DFT results

PBEsol run on Al2Ga4P5As in No. 25, uniaxially strained by -0.5% along [010] finished: longest center-to-vertex distance in the Ga coordination polyhedron = 2.420 Å, mean ε_trans = 0.120 %
PBEsol run on Mg4CuGaO6 in P2/m, at 4 GPa finished: longest center-to-vertex distance in the Ga coordination polyhedron = 1.902 Å, volume change = -2.702 %
PBEsol run on Ga3Au in No. 38 finished: longest center-to-vertex distance in the Ga coordination polyhedron = 3.060 Å
r2SCAN run on AlGa2InSb4 in No. 25, biaxial ε∥ = -0.8%, (001) plane finished: longest center-to-vertex distance in the Ga coordination polyhedron = 2.669 Å, perpendicular strain ε⊥ along the (001) normal = 0.739 %
PBEsol run on In2Ga4ScAlSe12 in P1, +1.5% biaxial strain in the (010) plane finished: longest center-to-vertex distance in the Ga coordination polyhedron = 2.738 Å, perpendicular strain ε⊥ along the (010) normal = -2.145 %
PBE+D3(BJ) run on Ga6SeS5 in No. 8, biaxial ε∥ = +3%, (100) plane finished: longest center-to-vertex distance in the Ga coordination polyhedron = 2.474 Å, perpendicular strain ε⊥ along the (100) normal = -2.253 %
PBEsol run on ordered Ga0.5Al0.5N in No. 8, uniaxially strained by +1% along [010] finished: longest center-to-vertex distance in the Ga coordination polyhedron = 1.963 Å, mean ε_trans = -0.248 %
r2SCAN+D3(BJ) run on GaIn3TeSe3 in No. 6, biaxial ε∥ = -1.5%, (001) plane finished: longest center-to-vertex distance in the Ga coordination polyhedron = 2.629 Å, perpendicular strain ε⊥ along the (001) normal = 1.076 %
PBE run on Ga3AsSb2 in Imm2, -0.5% uniaxial strain along [010] finished: longest center-to-vertex distance in the Ga coordination polyhedron = 2.685 Å, mean ε_trans = 0.110 %
PBEsol run on InGaAlP3 in Imm2, +2% biaxial strain in the (001) plane finished: longest center-to-vertex distance in the Ga coordination polyhedron = 2.402 Å, perpendicular strain ε⊥ along the (001) normal = -2.088 %
PBEsol run on Ga in Cmce, -0.8% uniaxial strain along [010] finished: longest center-to-vertex distance in the Ga coordination polyhedron = 2.772 Å, mean ε_trans = 0.201 %
PBE run on AlGaInN3 in No. 8, uniaxially strained by +2% along [100] finished: longest center-to-vertex distance in the Ga coordination polyhedron = 2.037 Å, mean ε_trans = -0.501 %
PBE run on AlGaCu2O4 in No. 12, biaxial ε∥ = -1.5%, (001) plane finished: longest center-to-vertex distance in the Ga coordination polyhedron = 2.022 Å
PBEsol run on Ga3AlO6 in Cm, +1.5% uniaxial strain along [001] finished: longest center-to-vertex distance in the Ga coordination polyhedron = 2.100 Å, mean ε_trans = -0.501 %
PBE+D3(BJ) run on GaB5N4P2 in No. 8, at a pressure of 1 GPa finished: longest center-to-vertex distance in the Ga coordination polyhedron = 1.896 Å, volume change = -4.383 %
PBE run on GaNd in No. 63, biaxial ε∥ = +1%, (010) plane finished: longest center-to-vertex distance in the Ga coordination polyhedron = 2.644 Å, perpendicular strain ε⊥ along the (010) normal = -0.860 %
LDA run on GaIn2P3 in No. 8, biaxial ε∥ = -1.5%, (001) plane finished: longest center-to-vertex distance in the Ga coordination polyhedron = 2.363 Å, perpendicular strain ε⊥ along the (001) normal = 0.872 %
r2SCAN run on Al2Ga2SiO8 in No. 8, biaxial ε∥ = -0.75%, (001) plane finished: longest center-to-vertex distance in the Ga coordination polyhedron = 2.133 Å, perpendicular strain ε⊥ along the (001) normal = 0.476 %
PBE run on ordered Ga0.8Al0.2P in No. 8, biaxial ε∥ = +1%, (001) plane finished: longest center-to-vertex distance in the Ga coordination polyhedron = 2.402 Å, perpendicular strain ε⊥ along the (001) normal = -0.686 %
PBE run on ScGa2AlO6 in Cm, +0.75% biaxial strain in the (100) plane finished: longest center-to-vertex distance in the Ga coordination polyhedron = 1.998 Å, perpendicular strain ε⊥ along the (100) normal = -0.638 %
PBEsol run on Ga2In2SeTe3 in No. 25, at a pressure of 4.5 GPa finished: longest center-to-vertex distance in the Ga coordination polyhedron = 2.914 Å, volume change = -6.843 %
PBEsol run on AlGaScY2N5 in No. 8, uniaxially strained by +1.5% along [100] finished: longest center-to-vertex distance in the Ga coordination polyhedron = 2.218 Å, mean ε_trans = -0.350 %
PBE run on Sc2AlGaO6 in Cm, +2.4% biaxial strain in the (010) plane finished: longest center-to-vertex distance in the Ga coordination polyhedron = 1.974 Å, perpendicular strain ε⊥ along the (010) normal = -1.111 %
PBE run on LaNiGa2 in Cmmm finished: longest center-to-vertex distance in the Ga coordination polyhedron = 2.584 Å